DFT results

## Bi<sub>4</sub>Th<sub>3</sub>La (#65)
derived from the RPA on the volume (on r²SCAN's orbitals) results
Th mass concentration at the RPA equilibrium volume: 4.30 g/cm3